{"compound": "Hf2NbGe", "space_group": "P4/mmm", "system": "neutral Hf-on-Ge antisite, 32-atom cell", "method": "DFT (r2SCAN)", "DOS within ~0.4 eV of E_F [states/eV per atom]": 0.734}
{"compound": "Mg8YAg4 intermetallic", "space_group": "C2/m", "method": "DFT (PBEsol)", "DOS within ~0.4 eV of E_F [states/eV per atom]": 0.492}
{"compound": "hafnium tantalum tin sulfide HfTaSnS6", "space_group": "P3m1", "system": "I_{S} center (site 3 of 6), 1 out of 24", "method": "rVV10", "DOS within ~0.4 eV of E_F [states/eV per atom]": 0.360}
{"compound": "Ti2Mo2SSe7", "space_group": "P3m1", "system": "neutral V_{Ti} center (site 2 of 2), 36-atom simulation cell", "method": "r2SCAN+D3(BJ)", "remark": "doubtful: the cells may differ in a second way, such as a distortion that only some of them made, so their differences needn't come from the stated change", "DOS within ~0.4 eV of E_F [states/eV per atom]": 0.327}
{"compound": "sodium thulium sulfide NaTmS2", "space_group": "R-3m", "system": "Zr_{Tm} center, Zr doping level: 25%", "method": "DFT (LDA)", "DOS within ~0.4 eV of E_F [states/eV per atom]": 1.677, "degree of spin polarisation around E_F [%]": -97.78, "net spin magnetization integrated over the cell [μ_B]": 5, "maximum spin magnetic moment on a single atom [μ_B]": 1.542}
{"compound": "Pt9Sn2Sb", "space_group": "P4/mmm", "method": "hybrid DFT (HSE06)", "DOS within ~0.4 eV of E_F [states/eV per atom]": 0.280}
{"compound": "CoSn4 intermetallic", "space_group": "I41/acd", "method": "DFT (LDA)", "DOS within ~0.4 eV of E_F [states/eV per atom]": 0.499}
{"compound": "Co5Ga", "space_group": "C2/m", "method": "v2-sregTM", "DOS within ~0.4 eV of E_F [states/eV per atom]": 0.926, "degree of spin polarisation around E_F [%]": -63.19, "maximum spin magnetic moment on a single atom [μ_B]": 1.678}
{"compound": "Sc2AsTe", "space_group": "P63/mmc", "system": "(11-20) face, 3.9 Å thick film", "method": "DFT (PBEsol)", "DOS within ~0.4 eV of E_F [states/eV per atom]": 0.717}
{"compound": "Pt3SeS3Te2", "space_group": "P3m1", "method": "rVV10", "DOS within ~0.4 eV of E_F [states/eV per atom]": 0.362}
{"compound": "hafnium zirconium niobium nitride Hf2Zr5NbN8", "space_group": "P2/m", "system": "neutral V_{N} center (next to 2 Hf and 4 Zr), 32-atom simulation cell", "method": "BEEF-vdW", "DOS within ~0.4 eV of E_F [states/eV per atom]": 0.344}
{"compound": "Sn4S6SeTe", "space_group": "P3m1", "method": "OFR2", "remark": "doubtful", "DOS within ~0.4 eV of E_F [states/eV per atom]": 0.137}
{"compound": "Pd3CuGa2 intermetallic", "space_group": "P4/mmm", "method": "DFT (r2SCAN)", "DOS within ~0.4 eV of E_F [states/eV per atom]": 0.344}
{"compound": "Al3BN2P2", "space_group": "P3m1", "system": "neutral V_{N} center (next to 1 B), 32-atom simulation cell", "method": "r2SCAN+rVV10", "DOS within ~0.4 eV of E_F [states/eV per atom]": 0.134}
{"compound": "TiCr3C2Si2", "space_group": "P3m1", "system": "N substituting for C (next to 3 Cr and 3 Ti), 1 in 8", "method": "DFT (r2SCAN)", "remark": "doubtful", "DOS within ~0.4 eV of E_F [states/eV per atom]": 0.584, "degree of spin polarisation around E_F [%]": -8.96, "net spin magnetization integrated over the cell [μ_B]": 8.662, "maximum spin magnetic moment on a single atom [μ_B]": 1.780}
{"compound": "Sr3Pt", "space_group": "P312", "system": "K substituting for Sr, 1 in 18", "method": "DFT (r2SCAN)", "DOS within ~0.4 eV of E_F [states/eV per atom]": 0.547}
{"compound": "Ti3CuGa3", "space_group": "C2/m", "system": "neutral Ti-on-Ga antisite (next to 1 Cu, 3 Ga and 7 Ti), 42-atom cell", "method": "DFT (r2SCAN)", "DOS within ~0.4 eV of E_F [states/eV per atom]": 0.691}
{"compound": "Fe5Ni7", "space_group": "Cmmm", "method": "OFR2", "DOS within ~0.4 eV of E_F [states/eV per atom]": 0.962, "degree of spin polarisation around E_F [%]": -51.39, "maximum spin magnetic moment on a single atom [μ_B]": 2.712}
{"compound": "gadolinium titanium carbide GdTi15C16", "space_group": "Im-3m", "method": "DFT (r2SCAN)", "DOS within ~0.4 eV of E_F [states/eV per atom]": 0.157, "degree of spin polarisation around E_F [%]": 0.92, "maximum spin magnetic moment on a single atom [μ_B]": 6.841}
{"compound": "yttrium germanide YGe", "space_group": "C2/c", "system": "neutral Ge_{Y} center, 32-atom simulation cell", "method": "DFT (LDA)", "DOS within ~0.4 eV of E_F [states/eV per atom]": 0.572}
{"compound": "IrSn2 intermetallic", "space_group": "Fm-3m", "system": "Cr_{Sn} center, 1 out of 16", "method": "DFT (PBEsol)", "DOS within ~0.4 eV of E_F [states/eV per atom]": 0.457, "degree of spin polarisation around E_F [%]": 5.71, "net spin magnetization integrated over the cell [μ_B]": 2.025, "maximum spin magnetic moment on a single atom [μ_B]": 2.639}
{"compound": "Mg3Sc4Hf", "space_group": "P4/mmm", "system": "neutral Sc vacancy (next to 4 Hf, 4 Mg and 4 Sc), 32-atom cell", "method": "DFT (r2SCAN)", "DOS within ~0.4 eV of E_F [states/eV per atom]": 1.011}
{"compound": "ordered Mg0.2Zn0.8Sc", "space_group": "P4/mmm", "system": "Ta_{Sc} center (site 3 of 3), 1 out of 20", "method": "DFT (PBEsol)", "DOS within ~0.4 eV of E_F [states/eV per atom]": 0.891}
{"compound": "barium magnesium lead germanide Ba2Mg2PbGe", "space_group": "Imma", "method": "HSE12", "DOS within ~0.4 eV of E_F [states/eV per atom]": 0.073, "excess enthalpy over a mechanical mixture of P4/nmm BaMgPb and P4/nmm BaMgGe [meV per atom]": 16.07}
{"compound": "lanthanum zirconium nickel boride LaZrNi8B2", "space_group": "P6/mmm", "system": "neutral Zr_{Ni} center (6-fold site), 36-atom simulation cell", "method": "hybrid DFT (HSE06)", "DOS within ~0.4 eV of E_F [states/eV per atom]": 0.402}
{"compound": "Ba3Au2In7 intermetallic", "space_group": "R-3m", "system": "Ga_{Au} center, Ga doping level: 25%", "method": "MS-B86bl", "DOS within ~0.4 eV of E_F [states/eV per atom]": 0.446}
{"compound": "indium(III) nitride", "space_group": "I4/mmm", "system": "neutral V_{N} center, 32-atom simulation cell, -2.4% equibiaxial strain parallel to (001)", "method": "DFT (LDA)", "DOS within ~0.4 eV of E_F [states/eV per atom]": 0.126}
{"compound": "L10 CoPt", "system": "Lu_{Pt} center, 1 out of 16", "method": "hybrid DFT (HSE06)", "DOS within ~0.4 eV of E_F [states/eV per atom]": 0.320, "degree of spin polarisation around E_F [%]": -38.86, "net spin magnetization integrated over the cell [μ_B]": 41.01, "maximum spin magnetic moment on a single atom [μ_B]": 2.453}
{"compound": "nickel indium telluride NiIn2Te4", "space_group": "I-4", "method": "hybrid DFT (HSE06)", "DOS within ~0.4 eV of E_F [states/eV per atom]": 0.567}
{"compound": "Hf3Rh2CuGaAl2", "space_group": "Cm", "system": "Zn_{Al} center, 1 out of 6", "method": "hybrid DFT (HSE06)", "remark": "doubtful: the average over energy may be far from the value at the Fermi level itself, and can even change the other way", "DOS within ~0.4 eV of E_F [states/eV per atom]": 0.247}
{"compound": "ScTiCo4Ga6", "space_group": "Amm2", "method": "hybrid DFT (HSE06)", "remark": "doubtful: the average over energy may be far from the value at the Fermi level itself, and can even change the other way", "DOS within ~0.4 eV of E_F [states/eV per atom]": 0.370}
{"compound": "Y8Ru", "space_group": "P-62m", "system": "neutral B interstitial, 27-atom cell", "method": "hybrid DFT (HSE06)", "DOS within ~0.4 eV of E_F [states/eV per atom]": 0.916}